Computed values

We ran a mean-field microkinetic model on RPBE//rev-vdW-DF2 (worse than guessing on published processes) on thermal AB-cycle ALD of HfN (A = HfF4, B = N2H4) on Hf/N-terminated HfN(100) (doses: 10 Pa for 2 s then 100 Pa for 10 s, with 5 s purges) (remark: this model missed its lab check; the model lacks some of a nitride's states, so a lack of growth may be false; saturation is unsure, as dense layers rebuild the surface; no growth of HfN; that may be false, as this functional puts deposition too far uphill) and found that its net Hf gain per ALD cycle at a substrate temperature of 400 °C is 0.00 atoms/nm² and its net N gain per ALD cycle at a substrate temperature of 400 °C is 0.00 atoms/nm².

We ran transition-state theory on r2SCAN+rVV10 on an isolated W adatom on Cu(111) whose top layer contains Sn at a fraction of 1/4 (remark: not checked against measurements; the adatom is metastable, as it's lower once it enters or rearranges the surface; functionals disagree on its spin; the added element's arrangement is assumed; the prefactor is assumed, and may be tenfold off) and found that its per-path rate constant for adatom exchange with a surface atom at 25 °C is 9.8e-05 s⁻¹, its per-path rate constant for adatom exchange with a surface atom at 100 °C is 0.19 s⁻¹, its per-path rate constant for adatom exchange with a surface atom at 250 °C is 1100 s⁻¹ and its per-path rate constant for adatom exchange with a surface atom at 400 °C is 130000 s⁻¹.

When a Zn atom (bonded to 5 O; 3.36 Å from the defect) at an O vacancy holding one H (charge +1; as H on metal; the missing O was bonded to 1 In, 1 Ga and 1 Zn; nearest metals Ga at 1.7 Å, Zn at 1.8 Å, In at 2.3 Å, Zn at 3.4 Å and In at 3.5 Å) in amorphous In-Ga-Zn oxide (In:Ga:Zn = 5:1:3) is calculated with LAK on r2SCAN geometries (remark: such values missed their lab check; a learned potential made the glass), the ⁶⁷Zn quadrupole coupling constant (C_Q) is 17.4 MHz.

We ran r2SCAN+rVV10 on a surface F atom (bonded to Zr of the adsorbate; 0.4 Å above the adsorbate-free surface's top heavy atom) beside reacted Zr(NMe2)4 (split into C6H18FN3Zr (with F from the slab, on O and Si) and C2H6N (on Si)) on α-cristobalite SiO2(101) surface with 4.9 F atoms per nm² (coverage 0.61 × 10¹⁴ cm⁻²) (remark: other products may be lower) and found that its substrate–adsorbate bond distance d(F–Zr) is 1.94 angstrom.

We ran ωB97M-V//ωB97X-D3(BJ) on the gas-phase dissociation TiCl3(hfac)⁻ → TiCl2(hfac)⁻ + Cl (hfac: hexafluoroacetylacetonato) (remark: not checked against measurements; far from the other functionals; spin-contaminated) and found that its ΔE_diss(0 K) is 3.11 eV.

When outward F diffusion at CoSi2(110) (Co/Si termination) (F coverage 4.9 nm⁻² (4 per cell), least strongly bound atom, lowest-energy site at depth 2.15–4.3 Å → lowest-energy subsurface site at depth ≤ 2.15 Å, others stay on the surface) is calculated with BEEF-vdW + harmonic transition-state theory on rescaled rev-vdW-DF2 geometries and vibrations (remark: not checked against measurements; metastable, as a structure with another adatom moved lies lower), the log₁₀ k (T = 200 °C, k in s⁻¹) is 4.0, the log₁₀ k (T = 300 °C, k in s⁻¹) is 5.5 and the log₁₀ k (T = 400 °C, k in s⁻¹) is 6.6.

When the reaction of ZrCl4 with HBr to form ZrBrCl3 and HCl in the gas phase is calculated with r2SCAN-D4//ωB97X-D3(BJ) (remark: the same calculation in ωB97M-V missed its lab check on activation energies), the ΔH‡ (298 K, singlet path, vs. separated reactants) is 7.6 kJ mol⁻¹.

When one impact of a neutral 25 eV Cl atom on bare Si(100), with buckled dimers (p(2×2)) (incident along the normal, on a line that passes 1.79 Å from Si at the top and 0.84 Å from Si 1.4 Å below the top, slab at 0 K, at the moment of the greatest force on the projectile) is calculated with DFT-r2SCAN (remark: not checked against measurements; one trajectory, not a mean), the potential energy referenced to the undisturbed surface and a distant projectile is 5.35 eV.